Calculated properties

YIn3Cl6 (P21), gap: G0W0, wavelength: 589, thickness: 500; r²SCAN+rVV10 with independent particles and G0W0's gap, at long wavelengths; static refractive index in the independent-particle approximation: 1.96; independent-particle birefringence Δn in the long-wavelength limit: 0.062
ordered Sr<sub>1.5</sub>Ca<sub>1.5</sub>P<sub>2</sub> (P3m1), gap: HSE06, wavelength: 589, thickness: 500; r²SCAN with independent particles and HSE06's gap, at long wavelengths; static refractive index in the independent-particle approximation: 2.46; independent-particle birefringence Δn in the long-wavelength limit: 0.041
MgCdI4 (Cm), gap: HSE06, wavelength: 589, thickness: 500; r²SCAN+rVV10 with independent particles and HSE06's gap, at long wavelengths; static refractive index in the independent-particle approximation: 1.98; independent-particle birefringence Δn in the long-wavelength limit: 0.042
TlAgS (Pnma), gap: HSE06, wavelength: 589, thickness: 500; r²SCAN with independent particles and HSE06's gap, at long wavelengths; static refractive index in the independent-particle approximation: 3.29; independent-particle birefringence Δn in the long-wavelength limit: 0.153
ordered Sr<sub>0.5</sub>Ca<sub>0.5</sub>FeO<sub>2</sub> (I-42m), gap: own, wavelength: 589, thickness: 500; r²SCAN+U+rVV10 with independent particles and r²SCAN+U+rVV10's gap, at long wavelengths; static refractive index in the independent-particle approximation: 2.21; independent-particle birefringence Δn in the long-wavelength limit: 0.179
La4Sn2BrCl3 (P3m1), gap: HSE06, wavelength: 589, thickness: 500; r²SCAN+rVV10 with independent particles and HSE06's gap, at long wavelengths; static refractive index in the independent-particle approximation: 3.39; independent-particle birefringence Δn in the long-wavelength limit: 0.494
SmHoIn<sub>2</sub>O<sub>6</sub> (Amm2), gap: HSE06, wavelength: 589, thickness: 500; PBE with independent particles and HSE06's gap, at long wavelengths; static refractive index in the independent-particle approximation: 2.08; independent-particle birefringence Δn in the long-wavelength limit: 0.085
KLiSi<sub>2</sub>O<sub>5</sub> (P2<sub>1</sub>), gap: HSE06, wavelength: 589, thickness: 500; r²SCAN with independent particles and HSE06's gap, at long wavelengths; static refractive index in the independent-particle approximation: 1.53; independent-particle birefringence Δn in the long-wavelength limit: 0.015; vs expt.: KLiSi2O5 (phase not stated): refractive index 1.536 (at 589 nm, least principal value)